r2SCAN gives the (0001) surface of KSc2TiO4 (space group R-3m) an E_vac − EF of 2.85 eV.

r2SCAN gives Hf2GeB2(10-10) surface (space group P63/mmc) an E_vac − EF of 3.89 eV.

r2SCAN gives HfRh(110) surface (space group Pm-3m) an E_vac − EF of 4.02 eV.

r2SCAN gives LaPaB4C2(0001) surface (space group R-3m) an E_vac − EF of 2.58 eV.

r2SCAN gives MgRhIr2AlGe(001) surface (space group Pnma) an E_vac − EF of 4.56 eV.

r2SCAN+rVV10 gives full-Heusler Fe2TiSn(210) surface an E_vac − EF of 3.62 eV.

r2SCAN predicts that BaAcS2(10-14) surface (space group R-3m) has an E_vac − EF of 1.55 eV.

PBEsol predicts that the (112) surface of Ca2NiSi3 (space group Fddd) (no spin) has an E_vac − EF of 3.81 eV.

r2SCAN+rVV10 predicts that the (10-10) surface of CsLa2Te3 (space group P63/mmc) has an E_vac − EF of 2.45 eV.

r2SCAN gives C15 NbCo2(331) surface (space group Fd-3m) an E_vac − EF of 4.11 eV.

r2SCAN gives the (10-10) surface of W2N (ditungsten nitride) (space group P63/mmc) an E_vac − EF of 4.88 eV.

r2SCAN+rVV10 gives antiperovskite La3SnC(310) surface an E_vac − EF of 2.56 eV.

r2SCAN predicts that Hf7B10N2(0001) surface (space group P-6m2) has an E_vac − EF of 4.22 eV.

r2SCAN gives the (001) surface of Hf3Pb2CN (space group P21/m) an E_vac − EF of 4.60 eV.

r2SCAN predicts that Zr3Os3SiP2(20-21) surface (space group P-62m) has an E_vac − EF of 4.11 eV.

r2SCAN gives UTaC2(110) surface (space group Pnma) an E_vac − EF of 3.46 eV.